First-principles data

Q: What does r2SCAN give for the BaMgIn3(100) surface (I-4m2) (9.5 Å film)?
A: The density of states within about 0.2 eV of the Fermi level is 0.425 states/eV per atom.

Q: What does HSE12s give for the BaSr2In3(110) surface (P4/mmm) (8.6 Å film)?
A: The density of states within about 0.2 eV of the Fermi level is 0.815 states/eV per atom.

Q: What does r2SCAN+rVV10 give for CoPdSi (P4/nmm)?
A: The density of states within about 0.2 eV of the Fermi level is 0.682 states/eV per atom.

Q: What does r2SCAN give for the TaNi(001) surface (P4/nmm) (17.3 Å film)?
A: The density of states within about 0.2 eV of the Fermi level is 0.663 states/eV per atom.

Q: What does r2SCAN give for the LuRhSn(10-10) surface (P-62m) (13.0 Å film) (remark: doubtful)?
A: The density of states within about 0.2 eV of the Fermi level is 0.622 states/eV per atom.

Task: estimate the PBEsol result for TiNbVIr (F-43m).
Answer: density of states within about 0.2 eV of the Fermi level 0.643 states/eV per atom, mean Fermi velocity 4.256 10⁵ m/s, shear modulus (Hill average) 96.77 GPa, Young's modulus (Hill average) 254.1 GPa, elastic constant C11 385.8 GPa and elastic constant C12 146.2 GPa

Task: estimate the vdW-DF2 result for ordered Ba0.5Sr0.5ZnSi0.5Sn0.5 (P3m1).
Answer: density of states within about 0.2 eV of the Fermi level 0.258 states/eV per atom

Q: What does r2SCAN give for the Mg6AgAl(100) surface (I4/mmm) (6.7 Å film)?
A: The density of states within about 0.2 eV of the Fermi level is 0.430 states/eV per atom.

Task: estimate the r2SCAN result for TiTaNiAu (P4mm).
Answer: density of states within about 0.2 eV of the Fermi level 0.472 states/eV per atom and mean Fermi velocity 4.570 10⁵ m/s

Q: What does r2SCAN give for the (11-20) surface of PtCuAl3 (P3m1) (8.4 Å film)?
A: The density of states within about 0.2 eV of the Fermi level is 0.263 states/eV per atom.

Q: What does WC give for the (110) surface of Nb2Mo2CN3 (P2/m) (12.7 Å film)?
A: The density of states within about 0.2 eV of the Fermi level is 0.510 states/eV per atom.

Q: What does HISS give for the Sc6ZnTe2(10-10) surface (P-62m) (6.7 Å film)?
A: The density of states within about 0.2 eV of the Fermi level is 0.826 states/eV per atom.

Task: estimate the r2SCAN-L result for a slab cut parallel to the (101) plane of TiAg (about 14 Å thick).
Answer: density of states within about 0.2 eV of the Fermi level 0.754 states/eV per atom

Task: estimate the PBEsol result for the NiAlGe(110) surface (F-43m) (3.9 Å film).
Answer: density of states within about 0.2 eV of the Fermi level 0.455 states/eV per atom

Task: estimate the PBEsol result for the ScRuCoP2(100) surface (I-4m2) (7.6 Å film).
Answer: density of states within about 0.2 eV of the Fermi level 0.625 states/eV per atom

Q: What does HSE06 give for the Ba2Cu4Zn5(100) surface (C2/m) (10.2 Å film)?
A: The density of states within about 0.2 eV of the Fermi level is 0.381 states/eV per atom.

Task: estimate the PBEsol result for the β-Mn-type Pd3Ag2S(001) surface (5.4 Å film).
Answer: density of states within about 0.2 eV of the Fermi level 0.639 states/eV per atom

Q: What does PBEsol give for the YPd2Si(10-10) surface (P63/mmc) (3.7 Å film)?
A: The density of states within about 0.2 eV of the Fermi level is 0.698 states/eV per atom.

Task: estimate the HSE06 result for the SrIrIn2(001) surface (Cmcm) (8.0 Å film).
Answer: density of states within about 0.2 eV of the Fermi level 0.413 states/eV per atom

Q: What does BEEF-vdW give for Zr3NiCu2Al3 (P-62m)?
A: The density of states within about 0.2 eV of the Fermi level is 0.547 states/eV per atom.

Q: What does N12 give for the Ba2Sr8Mg(110) surface (C2/m) (18.2 Å film)?
A: The density of states within about 0.2 eV of the Fermi level is 1.425 states/eV per atom.

Q: What does PBEsol give for the La3Ir2PtSn3(10-10) surface (P-62m) (6.5 Å film)?
A: The density of states within about 0.2 eV of the Fermi level is 0.662 states/eV per atom.

Q: What does LDA give for BaCuBi (P-6m2)?
A: The density of states within about 0.2 eV of the Fermi level is 0.297 states/eV per atom and the mean Fermi velocity is 2.206 10⁵ m/s.

Q: What does r2SCAN give for a slab cut parallel to the (010) plane of BaIr2Sn2 (about 12 Å thick (on the ordered crystal's own axes))?
A: The density of states within about 0.2 eV of the Fermi level is 0.490 states/eV per atom.